Computed values

We ran PBEsol on Mg2ZnO3 (space group P-3m1) (-1% biaxial strain in the (11-20) plane) and found that its total (electronic + ionic) dielectric constant is 13.2. When Ga2AlN3 (space group Imm2) (+2% uniaxial strain along [010], other dimensions held) is calculated with r2SCAN, the total (electronic + ionic) dielectric constant is 9.5. We ran PBE on ZrO<sub>2</sub> (zirconium oxide) (space group P4<sub>2</sub>/nmc) (-3% biaxial strain in the (001) plane) and found that its total (electronic + ionic) dielectric constant is 41.5. As measured, unstrained ZrO2 (tetragonal, P42/nmc) has a static permittivity of 26 (ceramic, 298 K, at 100 kHz). We ran PBE on ordered Al<sub>0.5</sub>Ga<sub>0.5</sub>F<sub>3</sub> (space group R-3) (+0.75% biaxial strain in the (0001) plane) and found that its total (electronic + ionic) dielectric constant is 5.8. We ran PBEsol on LaH<sub>2</sub>F (space group P6/mmm) (+2% uniaxial strain along [11-20]) and found that its total (electronic + ionic) dielectric constant is 14.3. When triclinic Ag2H6SeSO10 (space group P1, #1) (in the Na2H6SeSO10 lattice) is calculated with PBEsol, the total (electronic + ionic) dielectric constant is 7.5. When ScLuO<sub>3</sub> (space group P3m1) is calculated with PBEsol, the total (electronic + ionic) dielectric constant is 21.5. When ordered ZnS<sub>0.5</sub>Se<sub>0.5</sub> (space group P-4m2) (+1.5% biaxial strain in the (110) plane) is calculated with PBE, the total (electronic + ionic) dielectric constant is 10.3. When 2H-aluminium nitride (+0.75% uniaxial strain along [11-20]) is calculated with PBEsol, the total (electronic + ionic) dielectric constant is 8.7. In experiments on unstrained AlN (wurtzite, P63mc), the static permittivity is 8.5 (approximate). When zinc-blende AlAs (space group F-43m) is calculated with PBE, the total (electronic + ionic) dielectric constant is 11.6. Experimentally, AlAs (F-43m) has a static permittivity of 10.06 (zincblende). When TiSiC2 (space group P63mc) (+1.5% uniaxial strain along [0001]) is calculated with PBE (remark: doubtful), the total (electronic + ionic) dielectric constant is 19.8. We ran PBEsol on LiCu3O2 (space group R-3m) (remark: doubtful) and found that its total (electronic + ionic) dielectric constant is 15.8. We ran PBE on anatase titania (at 12 GPa) and found that its total (electronic + ionic) dielectric constant is 44.5. In experiments on TiO2 (anatase, I41/amd) at ambient pressure, the static permittivity is 31. We ran PBEsol on orthorhombic-I hafnium dioxide (space group Pbca) and found that its total (electronic + ionic) dielectric constant is 17.9. When HfO2 (phase not stated) is measured, the static permittivity is 25 (gate dielectric). When InGa<sub>5</sub>P<sub>6</sub> (space group Cm) (+3% biaxial strain in the (001) plane, other dimensions held) is calculated with PBE (remark: doubtful), the total (electronic + ionic) dielectric constant is 14.7. We ran PBE on Mg<sub>2</sub>SiGeO<sub>6</sub> (space group R3) and found that its total (electronic + ionic) dielectric constant is 11.7. We ran PBE on Cd<sub>2</sub>ZnS<sub>2</sub>Se (space group P3m1) (remark: doubtful) and found that its total (electronic + ionic) dielectric constant is 10.6. When ordered Sc<sub>0.5</sub>Al<sub>0.5</sub>N (space group Cm) (on the lattice of InAlN2) is calculated with PBEsol, the total (electronic + ionic) dielectric constant is 11.9. We ran PBE on InAl<sub>2</sub>P<sub>3</sub> (space group P3m1) (at 2 GPa) and found that its total (electronic + ionic) dielectric constant is 11.2. We ran PBEsol on HfSn2SiO8 (space group Cmmm) (+1.5% biaxial strain in the (001) plane) and found that its total (electronic + ionic) dielectric constant is 18.8. We ran LDA on periclase (magnesia) and found that its total (electronic + ionic) dielectric constant is 9.3. Experimentally, it has a static permittivity of 10 (298 K). When sulvanite (Cu<sub>3</sub>VS<sub>4</sub>) is calculated with PBE, the total (electronic + ionic) dielectric constant is 7.5. We ran PBE on Si3N4 (space group Fd-3m) (on the lattice of Ge3N4) and found that its total (electronic + ionic) dielectric constant is 18.6. As measured, unstrained Si3N4 (phase not stated) has a static permittivity of 7.5 (300 K). We ran PBE on Y3InN4 (space group C2/m) and found that its total (electronic + ionic) dielectric constant is 53.7. When K4SnS4 (space group P-43m) is calculated with PBEsol, the total (electronic + ionic) dielectric constant is 9.1. When Ba2PCl (space group R-3m) (+4.5% uniaxial strain along [1-100], other dimensions held) is calculated with LDA (remark: doubtful), the total (electronic + ionic) dielectric constant is 19.5. When TiSiO<sub>4</sub> (titanium orthosilicate) (space group Cmmm) (-0.75% biaxial strain in the (010) plane) is calculated with PBEsol (remark: doubtful), the total (electronic + ionic) dielectric constant is 57.9. In experiments on Ti0.5Si0.5O2 (alloy), the static permittivity is 23 (sol-gel film calcined at 600 C, 0.5 kHz to 13 MHz, approximate). When Na2HCl (space group R-3m) (-1% biaxial strain in the (10-10) plane) is calculated with PBE, the total (electronic + ionic) dielectric constant is 9.8. When wurtzite GaN (space group P63mc) (+1.8% shear strain between [0001] and [11-20]) is calculated with PBE, the total (electronic + ionic) dielectric constant is 10.9. Measurements on unstrained GaN (wurtzite, P63mc) find a static permittivity of 8.9 (298 K). We ran PBE+D3(BJ) on WSeTe (space group P-6m2) (-0.75% biaxial strain in the (0001) plane) (remark: doubtful) and found that its total (electronic + ionic) dielectric constant is 16.3. We ran PBEsol on NaCl-type rubidium hydride and found that its total (electronic + ionic) dielectric constant is 8.4. We ran PBEsol on ScInAlN<sub>3</sub> (space group P3m1) and found that its total (electronic + ionic) dielectric constant is 33.8.